DFT results

[DFT-r2SCAN] amorphous In-Ga oxide (In:Ga = 1:1), Ga atom (bonded to 5 O; to 4 O without the defect; 3.60 Å from the defect) at an O vacancy holding one H (charge -1; as H on metal; the missing O was bonded to 3 In and 1 Ga; nearest metals Ga at 1.5 Å, In at 2.4 Å, In at 2.4 Å, In at 2.5 Å and Ga at 3.6 Å) (remark: such values missed their lab check; a learned potential made the glass; it may ionize in a larger cell; metals trap two of the electrons, and in HSE06 such forms are almost never as stable as charge +1): NQCC C_Q for Ga-71 = 11.5 MHz, asymmetry parameter η of the electric field gradient tensor = 0.47
[PBE0-D3(BJ)//ωB97X-D3(BJ)] the gas-phase dissociative ionization e⁻ + Se(NH2)(NHtBu) → Se(NHtBu)⁺ + NH2 + 2 e⁻ (remark: not checked against measurements): 0 K thermochemical threshold energy = 9.94 eV
[optB86b-vdW on r2SCAN geometries] TiN in Fm-3m, Be_{N} center (remark: not checked against measurements): solution energy of Be relative to bulk Be and N2 = 5.09 eV
[HSE06 ΔSCF on r2SCAN+rVV10 geometries] dried amorphous SiO2, with strained, exposed Si and 1.4 free OH per nm², surface Si atom (bonded to 4 O, and to C of the adsorbate; 1.4 Å below the adsorbate-free surface's top heavy atom) beside intact adsorbed (benzene)(1,3-cyclohexadiene)ruthenium, coverage 0.69 per nm² (remark: its lab check passed, but had no case like this; one small patch, and a learned potential made the glass; the surface is metastable, as it has a lower form): Si 2p3/2 binding energy (referenced to the vacuum level of the adsorbate-free surface, calibrated to one measured line) = 108.32 eV, Si 2p3/2 relative binding energy (substrate line set to zero) = -0.53 eV
[ωB97M-V/C-PCM//B3LYP-D4] the aqueous oxidation of the Si-Si bond of SiH(SiH3)2-SiH3 (a cluster model of silicon) by H2O2, 6 further explicit waters, etchant at 1 mol/L, multistep oxidation (remark: this method missed its lab check): activation free energy at 25 °C (largest rise from the reactants or any earlier minimum) = 129.4 kJ mol⁻¹, log10 k (Eyring, per bond, k in s⁻¹, 25 °C, 1 M etchant) = -9.9
[r2SCAN+rVV10] In-doped antipolar orthorhombic Pbca HfO2 with 6.25% In on the cation sites and 1.56% charge-compensating O vacancies on the O sites, epitaxially strained to the (001) plane of the polar phase at -2% biaxial strain, in its own lowest-energy orientation, single Hf30In2O63 SQS (remark: not checked against measurements): ΔE vs. polar Pca21 film = -45.0 meV per formula unit
[DFT-HSE06] missing oxygen atom near the interface of o-Hf0.5Zr0.5O2(100) on a-SiO2, 0.3 Å beyond interface 2, inside orthorhombic Hf0.5Zr0.5O2 (remark: one site in one model; shallow levels aren't counted; the defect moves or rebonds away from this site; a charge that is stable in HSE06 wasn't tried in r2SCAN): stable charge q for EF at the VBM of orthorhombic Hf0.5Zr0.5O2 = 2 e, lowest-energy charge state with the Fermi level at the conduction-band minimum of orthorhombic Hf0.5Zr0.5O2 = -2 e
[r2SCAN+rVV10//rev-vdW-DF2] COOH adsorbed on the Ru(10-15) surface with 1.8 preadsorbed Cp ligands per nm², 1.69 nm² surface supercell (remark: the same calculation in rev-vdW-DF2 missed its lab check on clean surfaces; the clean surface's cell may differ in width): ΔE_ads relative to the clean surface (positive = weaker adsorption) = -0.16 eV
[r2SCAN ΔSCF on r2SCAN+rVV10 geometries] β-Si3N4(0001) surface with 6.0 NH2 and 6.0 NH groups per nm², C atom (in C5H5Ni; bonded to H, 2 C and Ni; one of 2 alike) of the adsorbed product of the step N-H* + NiCp2 → N-Ni(C5H5)* + CpH, adsorbed at a surface density of 0.67 × 10¹⁴ per cm² (remark: its lab check passed, but had no case like this; the product may have lower forms): C 1s binding energy (referenced to the vacuum level of the adsorbate-free surface, calibrated to one measured line) = 287.43 eV
[HSE06 ΔSCF on r2SCAN geometries] cubic Sc2O3, N_{O}-Zr_{Sc} complex, charge 0, on the Sc site with 6 O at 2.08 to 2.16 Å, atom: Zr with 1 N at 2.02 Å and 5 O at 2.09 to 2.19 Å, part of the defect (remark: such values missed their lab check, which had only other elements): Zr 3d BE shift referenced to the zirconium-on-scandium defect with charge +1 = -1.10 eV
[r2SCAN+rVV10] cubic rocksalt (B1) GaN with beryllium and germanium substituting 4.17% and 4.17% of the cations, respectively, cell and ions relaxed to zero stress, single Ga44Be2Ge2N48 SQS cell (remark: not checked against measurements): a = 4.206 Å
[RPBE//rev-vdW-DF2] CH3CCH3 on Al/Cu-terminated η2-CuAl(001) (axis setting b < c < a) (remark: the same calculation in rev-vdW-DF2 missed its lab check): formation energy ΔEf with respect to gaseous CH4 and H2 = 2.98 eV